formula & symmetry & case & theory & remark & work function [eV] & measured \\
\hline
trigonal Ni₃PdPt₂ & P3m1 & (112̄0) slab, 6.7 Å film & DFT-PBEsol & - & 4.89 & - \\
tetragonal SnTi₃C & P4/mbm & (100) slab, 11.8 Å film & r2SCAN+SOC & - & 2.83 & - \\
CuPdSr₃ & - & film with its surfaces parallel to the (010) planes, about 8 Å thick (on the ordered crystal's own axes), with Na for the outermost Sr & DFT-r2SCAN & - & 3.07 & - \\
orthorhombic CaSr₅ & Pmmn & (010) slab, 12.5 Å film & DFT-HSE06 & - & 2.60 & - \\
hexagonal Cr₂N & - & (101̄0) slab, 12.3 Å film & DFT-PBEsol & - & 4.42 & Cr2N (P-31m): work function 3.45 eV (film, ion-plasma coating, glow-discharge cleaned, contact potential difference) \\
tetragonal AuPdTi & I4mm & (100) slab, 8.3 Å film & r2SCAN+SOC & - & 4.25 & - \\
PdNiSn4 & P21/c & (010) surface, 10.4 Å film & DFT-r2SCAN & doubtful: the cells may differ in a second way, such as a distortion that only some of them made, so their differences needn't come from the stated change & 4.33 & - \\
Y6Ru5Ag & Immm & (001) surface, 21.5 Å film & DFT-HSE06 & - & 3.54 & - \\
Mg2LaInSi & I4mm & (100) surface, 6.6 Å film & DFT-PBEsol & - & 3.73 & - \\
orthorhombic CoLaGe₂ & Cmcm & (001) slab, 6.3 Å film & DFT-HSE06 & - & 3.90 & - \\
tetragonal Al₄Ni₃Ti & I4/mmm & (100) slab, 5.8 Å film & DFT-HSE06 & - & 4.53 & - \\
orthorhombic WNbTaSi₆ & Fmm2 & (100) slab, 6.9 Å film & HSE03 & - & 4.09 & - \\
tetragonal ZnCu₂Au & I4̄m2 & (100) slab, 9.4 Å film & WC & - & 4.64 & - \\
monoclinic Al₂MgBa₂As₄ & C2/m & (010) slab, 6.1 Å film & DFT (LDA) & doubtful: the cell's symmetry or starting geometry may have kept it from a lower structure & 3.64 & - \\
orthorhombic CrAs₂ & Cmc2₁ & (100) slab, 9.1 Å film & DFT-PBEsol & doubtful & 4.53 & - \\
hexagonal Fe₃Cr₃GeAs₂ & P6̄2m & (101̄0) slab, 5.1 Å film & DFT-r2SCAN & doubtful & 4.20 & - \\